First-principles data

* MnFeCoPt (Pmm2, No. 25): vdW-DF2 magnetic moment per atom 0.00 μ_B/atom
* hcp Mg (P63/mmc), -1.2% biaxial strain in the (11-20) plane: DFT (PBE) lowest optical-branch frequency at the BZ center (negative for an imaginary mode) 137.6 1/cm
* Ge2NPO (Cc, No. 9): DFT (PBEsol) shortest bond length from P to its first coordination sphere 2.274 Å, d_max from P to its first coordination shell 2.305 Å
* Sb2Se2Te (R-3m): rev-vdW-DF2 heat of formation -0.20 eV/atom
* Ga2Al3N4As (R3m): DFT (LDA) (remark: doubtful: it includes the strain energy of another functional's geometry) heat of formation -1.15 eV/atom
* MoNi (P4/mmm, No. 123): MACE-MPA-0 (machine-learned potential) heat of formation 0.07 eV/atom
* CaF2-type nickel disilicide: DFT (LDA) lowest optical-branch frequency at the BZ center (negative for an imaginary mode) 313.5 1/cm
* MgCdZn4O6 (Cm): MACE-MPA-0 (machine-learned potential) average volume per atom 13.0 A^3/atom